Calculated properties

An O atom (neighbours Zn at 1.96 Å (which has 4 O), Zn at 2.03 Å (4 O), In at 2.08 Å (3 O), Zn at 2.22 Å (5 O); 3.09 Å from the defect) at an O vacancy holding one H (charge +1; as H on metal; the missing O was bonded to 1 In, 1 Ga and 1 Zn; nearest metals In at 2.0 Å, Zn at 2.0 Å, Ga at 3.4 Å, In at 3.6 Å and Zn at 4.1 Å) in low-density amorphous InGaZnO₄ (4.75 g/cm³) was studied in HSE06 on r²SCAN geometries (remark: such values missed their lab check; a learned potential made the glass; the sign means little, as η is near 1), where its ¹⁷O C_Q equals 2.91 MHz and its quadrupole asymmetry parameter η equals 0.95.